DFT results

With TASK, we obtain for nitrogen vacancy near the interface of (0001)-oriented GaN with Al2SiO5 (0.8 Å inside GaN from interface 2, Al2SiO5/GaN on the (000-1) N face) (remark: one site in one model; a metastable level in HSE06; includes a wider rearrangement of the stack; the same calculation in HSE06 missed its lab check) a +3/+2 trap level above the GaN valence band edge of 0.28 eV, a +2/+1 trap level above the GaN valence band edge of 0.16 eV, a +1/0 trap level above the GaN valence band edge of 3.05 eV and a 0/-1 trap level above the GaN valence band edge of 3.05 eV.
Calculations on an interstitial H atom near the interface of SiO2 with GaN(1-100) (on the a-SiO2 side, 3.5 Å from interface 2, bonds: 1 O at charge +1, 1 Si at charge -1) with HISS (remark: one site in one model; one charge is only metastable; its depth differs with its charge; the same calculation in HSE06 missed its lab check) yield a +1/0 trap level above the GaN valence band edge of 5.00 eV.
With TASK, we obtain for C on Ga's site with added H near the interface of Al2O3 on GaN(0001) (3.3 Å into the GaN from interface 1, the Ga face, (0001), of GaN against Al2O3) (remark: one site in one model; one charge is only metastable; the passivant doesn't stay bonded at the defect; includes a wider rearrangement of the stack; involves a charge at which the stack's own anions bond to each other; the same calculation in HSE06 missed its lab check) a +5/+4 trap level above the GaN valence band edge of -0.98 eV.
Calculations on an Al-vacancy defect near the interface of pseudomorphically strained Al0.25Ga0.75N on GaN(0001) (1.0 Å inside Al0.25Ga0.75N, measured from interface 2 with the N-polar (000-1) face of GaN, bonded to 4 N) with HISS (remark: one site in one model; a metastable level in HSE06; the defect moves or rebonds away from this site; a broken-symmetry spin state; the same calculation in HSE06 missed its lab check) yield a +2/+1 trap level above the GaN valence band edge of 0.29 eV.
Calculations on the H interstitial at Si3N4/polar GaN interfaces (4.9 Å inside GaN from interface 2, where its N face (000-1) meets Si3N4, charge +1 geometry bonded to 1 N, charge -1 geometry bonded to 3 Ga) with r2SCAN (remark: one site in one model; one charge is only metastable; the same calculation in HSE06 missed its lab check) yield a +1/0 trap level above the GaN valence band edge of 3.72 eV and a +1/-1 trap level above the GaN valence band edge of 2.60 eV.
With r2SCAN, we obtain for an interstitial H atom near the interface of HfO2 with GaN(0001) (2.4 Å inside GaN from interface 2, where its N face (000-1) meets HfO2, charge +1 geometry bonded to 1 N, charge -1 geometry bonded to 3 Ga) (remark: one site in one model; a metastable level in HSE06; the same calculation in HSE06 missed its lab check) a 0/-1 trap level above the GaN valence band edge of 0.95 eV.